A sheet of InGeTe3 [P-31m] (2-layer) was studied in PBEsol+D3(BJ), where its ionization energy equals 5.24 eV. Mo_Fe in L21 GaCo2Fe (substitution level 1/8) was studied in PET-OMat-S (machine-learned potential), where its substitution energy equals 0.83 eV. Within HSE12, V3BaO8 [P21/m] (remark: doubtful) is found to have a theoretical widest gap near the Fermi level of 3.755 eV. Within hybrid DFT (HSE06), Va_S[0] (site 8 of 8) in HgCd7S8 [P3m1] (relative to the pure elements, supercell of 48 atoms) (remark: doubtful: it includes the strain energy of another functional's geometry) is found to have a formation energy of 2.40 eV. The (111) surface of PuGe3 [Pm-3m] (9.7 Å film) was studied in DFT (r2SCAN) (remark: not the ground state), where its work function equals 3.84 eV. dicobalt carbide [Pnnm] was studied in DFT (PBEsol), where its density of states within about 0.4 eV of the Fermi level equals 1.029 states/eV per atom. a MoZrN(101) slab [P4/nmm] (11.8 Å thick film) was studied in DFT (r2SCAN), where its density of states within about 0.2 eV of the Fermi level equals 0.566 states/eV per atom. A neutral Br-on-S antisite in LuSBr [Pmmn] (24-atom cell, from the pure elements) was studied in DFT (PBEsol) (remark: doubtful: it includes the strain energy of another functional's geometry), where its formation energy equals 1.41 eV. Ba2HfZrSn4O14 [C2] was studied in DFT (PBEsol), where its hole mass (harmonic mean over directions) equals 2.875 m_e and its energy of mixing from BaZrSn2O7 and BaHfSn2O7 in the C2 structure equals 0.122 meV/atom. Zr_Nb in IrNbSr [P4/nmm] (substitution level 1/8) was studied in hybrid DFT (HSE06), where its density of states within about 0.4 eV of the Fermi level equals 0.629 states/eV per atom. BeMgSi2P4 [I-4] was studied in DFT (PBEsol), where its volume equals 18.6 Å³ per atom. Within DFT (r2SCAN), Ca_Sn in chalcopyrite cadmium tin phosphide (substitution level 1/10) is found to have a lattice constant a of 5.935 Å, a lattice constant c of 11.74 Å, a mean distance from the doped site to its 4 nearest neighbours of 2.765 Å and a change in volume per atom of 1.315 %. Within r2SCAN+SOC, H_i[0] in Ru5Si3 [P63/mcm] (32 atoms per supercell) is found to have a density of states within about 0.4 eV of the Fermi level of 0.657 states/eV per atom. Within DFT (PBEsol), an Ag3MnSe4(100) slab [I-42m] (5.8 Å thick film) is found to have a density of states within about 0.2 eV of the Fermi level of 0.350 states/eV per atom, a spin polarisation near the Fermi level of 98.90 % and a largest spin moment on one atom of 2.337 μB. Within HISS, a nickel trifluoride(11-20) slab [R-3] (7.2 Å thick film) is found to have an electron affinity of 8.38 eV. an Ag5Pd(100) slab [Cmmm] (8.1 Å thick film) was studied in DFT (PBEsol), where its work function equals 4.57 eV.